H/Si(110) (1 H on each first-layer Si), reaction SiH4 → SiH3* + H* (opening one of the surface's Si-Si bonds), in-plane cell area 1.25 nm², pressure of the gas 10 Pa / transition-state theory on optB88-vdW//r2SCAN+rVV10 (remark: r2SCAN+rVV10 missed its lab check on sticking probabilities; with estimated vibrations) / log10(k/s⁻¹) from the adsorbed state at 250 °C: -13.4
clean W(110), reaction HfCp2Me2 → Hf(C5H5)2Me* + Me* (HfCp2Me2 = bis(cyclopentadienyl)dimethylhafnium) at a full inhibitor layer of acetylacetone (enol) (bound by Hacac → C5H7O2* + ½ H2; 2.7 per nm²), in-plane cell area 1.48 nm², pressure of the gas 10 Pa / transition-state theory on rev-vdW-DF2//r2SCAN+rVV10 (remark: not checked against measurements; from a constrained structure, not a true saddle; the inhibitors move aside, over an unknown barrier; with estimated vibrations) / log10(k/s⁻¹) from the adsorbed state at 250 °C: -12.6
β-Si3N4(0001) (surface groups per nm²: 6.0 Si-H, 6.0 NH), reaction N-H* + SiMe3(NMe2) → N-SiMe3* + HNMe2 (SiMe3(NMe2) = (dimethylamino)trimethylsilane), in-plane cell area 1.50 nm², pressure of the gas 10 Pa / transition-state theory on HSE06-D3(BJ)//r2SCAN+rVV10 (remark: r2SCAN+rVV10 missed its lab check on sticking probabilities) / log10(k/s⁻¹) from the adsorbed state at 250 °C: -12.2
amorphous HfO2 with 6.7×10¹⁴ OH/cm², reaction Hf(NEtMe)4 → HfC12H32N4(H)* (in which the surface's O-H bond parts, with what it took from the surface in brackets; Hf(NEtMe)4 = tetrakis(ethylmethylamido)hafnium) at a full inhibitor layer of butylphosphonic acid (bound by BuPO3H2 + OH* → PC4H10O3* + H2O; 3.3 per nm²), in-plane cell area 1.19 nm², pressure of the gas 10 Pa / transition-state theory on HSE06-D3(BJ)//r2SCAN+rVV10 (remark: not checked against measurements; an unconfirmed saddle; one patch of a glass that a learned potential made; with estimated vibrations) / log10(k/s⁻¹) from the adsorbed state at 250 °C: -7.2